Compound & System & Method & Remark & Result \\
\hline
Zn on Si's site near the interface of amorphous SiO2 on amorphous InGaZnO4 (model 2) & 1.9 Å into the amorphous SiO2 from interface 2, at a site bonded to 4 O & HSE06 & one site in one model; includes a wider rearrangement of the stack; involves a charge at which the stack's own anions bond to each other; not converged with the cell's size; this method missed its lab check & defect level (0/-2) above EV of a-InGaZnO4 1.72 eV; CTL (0/-2) depth below the a-InGaZnO4 CBM 0.90 eV; defect level (0/-2) above EV of a-SiO2 2.56 eV; CTL (0/-2) depth below the a-SiO2 CBM 4.92 eV \\
Ga-site Cu near the a-Al2O3/a-InGaZnO4 interface & within a-InGaZnO4, 0.5 Å beyond interface 2, first shell of 5 O & r2SCAN & one site in one model; the glass itself may hold the carrier & defect level (0/-1) above EV of a-InGaZnO4 1.03 eV \\